Calculated properties

At the PBEsol level, Cu3Au-type MnNi3(111) surface (4.0 Å film) shows a DOS within ~0.2 eV of EF of 1.187 states/eV per atom and a largest local magnetic moment (spin contribution) of 3.477 μ_B.

According to PBEsol, Ca2PtZn(010) surface (No. 38) (8.4 Å film) has a DOS within ~0.2 eV of EF of 0.522 states/eV per atom.

At the r2SCAN level, the (010) surface of W2Si3Ge (Amm2) (9.1 Å film) (remark: doubtful) shows a DOS within ~0.2 eV of EF of 0.431 states/eV per atom.

At the PBEsol level, MgAl4(010) surface (No. 2) (9.4 Å film) shows a DOS within ~0.2 eV of EF of 0.475 states/eV per atom.

According to PBEsol, SnGe2 (No. 156) has a DOS within ~0.2 eV of EF of 0.069 states/eV per atom.

At the LDA level, a (10-10) surface slab of NiTe (about 10 Å thick, with Se for the outermost Te) shows a DOS within ~0.2 eV of EF of 0.614 states/eV per atom.

According to r2SCAN, TaNbAl6(010) surface (No. 12) (9.6 Å film) has a DOS within ~0.2 eV of EF of 0.383 states/eV per atom.

According to PBE, a (111) film of Ni3Fe (about 10 Å thick, with Co for the outermost Ni) has a DOS within ~0.2 eV of EF of 0.981 states/eV per atom and a largest local magnetic moment (spin contribution) of 2.904 μ_B.

At the LDA (VWN) level, alpha-SnO (P4/nmm) shows a DOS within ~0.2 eV of EF of 0.051 states/eV per atom.

At the WC level, rock-salt CdO(001) surface (14.1 Å film) shows a DOS within ~0.2 eV of EF of 0.058 states/eV per atom.

At the r2SCAN level, VSnS4 (No. 10) shows a DOS within ~0.2 eV of EF of 0.458 states/eV per atom, a spin polarization P close to the Fermi level of 73.29 % and a largest local magnetic moment (spin contribution) of 1.096 μ_B.

According to PBEsol, Ge3C (No. 115) (remark: doubtful) has a DOS within ~0.2 eV of EF of 0.073 states/eV per atom.

At the vdW-DF-cx level, a 2D sheet of GeSSe (No. 11) (3 layers) shows a DOS within ~0.2 eV of EF of 0.108 states/eV per atom.

According to PW91, bcc Au(110) surface (4.7 Å film) has a DOS within ~0.2 eV of EF of 0.335 states/eV per atom.

At the PBE+D3 level, AgAl(100) surface (No. 10) (13.5 Å film) shows a DOS within ~0.2 eV of EF of 0.334 states/eV per atom.

At the LDA level, Nb2CN(10-10) surface (No. 166) (3.6 Å film) shows a DOS within ~0.2 eV of EF of 0.515 states/eV per atom.

At the PBE level, NbW(010) surface (No. 65) (11.4 Å film) shows a DOS within ~0.2 eV of EF of 0.855 states/eV per atom.

According to PBE, a (111) surface slab of NiAs2 (about 10 Å thick, with Sb for the outermost As) has a DOS within ~0.2 eV of EF of 0.642 states/eV per atom.

According to revPBE+D3(BJ), CaBi2 (Cmcm) (remark: doubtful) has a DOS within ~0.2 eV of EF of 0.389 states/eV per atom.

According to PBE, Cr3S4(001) surface (No. 12) (5.2 Å film) (remark: not the ground state) has a DOS within ~0.2 eV of EF of 0.680 states/eV per atom, a spin polarization P close to the Fermi level of 1.27 % and a largest local magnetic moment (spin contribution) of 1.960 μ_B.

According to optB88-vdW, LiZrTa(10-10) surface (No. 194) (12.4 Å film) has a DOS within ~0.2 eV of EF of 1.051 states/eV per atom.

At the RPBE level, HfCoNiSi2 (No. 119) shows a DOS within ~0.2 eV of EF of 0.651 states/eV per atom, a spin polarization P close to the Fermi level of 2.61 % and a largest local magnetic moment (spin contribution) of 0.398 μ_B.

According to PBE, SrAg2AlSb(100) surface (No. 107) (6.7 Å film) (remark: doubtful) has a DOS within ~0.2 eV of EF of 0.363 states/eV per atom.

According to r2SCAN+SOC, trigonal PtBi2(10-10) surface (No. 157) (11.6 Å film) has a DOS within ~0.2 eV of EF of 0.440 states/eV per atom.

According to revPBE, PdAu(10-10) surface (No. 166) (4.9 Å film) (remark: doubtful) has a DOS within ~0.2 eV of EF of 0.896 states/eV per atom.

At the PBEsol level, NiB (No. 63) shows a DOS within ~0.2 eV of EF of 0.282 states/eV per atom and a mean Fermi velocity ⟨vF⟩ of 4.798 10⁵ m/s.

According to SCAN, AlIn (No. 123) has a DOS within ~0.2 eV of EF of 0.408 states/eV per atom and a mean Fermi velocity ⟨vF⟩ of 15.19 10⁵ m/s.

At the LDA level, TiWCN(11-20) surface (No. 156) (5.7 Å film) shows a DOS within ~0.2 eV of EF of 0.676 states/eV per atom.

At the vdW-DF-cx level, the (11-20) surface of ZrTiCS (R3m) (5.0 Å film) shows a DOS within ~0.2 eV of EF of 0.546 states/eV per atom.

According to LDA, the (110) surface of FePt2Ni (P4/mmm) (5.8 Å film) has a DOS within ~0.2 eV of EF of 1.451 states/eV per atom, a spin polarization P close to the Fermi level of -49.73 % and a largest local magnetic moment (spin contribution) of 3.193 μ_B.

According to PBEsol, W3Ge2Si4(010) surface (No. 12) (6.9 Å film) has a DOS within ~0.2 eV of EF of 0.679 states/eV per atom.

At the rVV10 level, LaNi2Si(11-20) surface (No. 166) (8.0 Å film) shows a DOS within ~0.2 eV of EF of 0.807 states/eV per atom.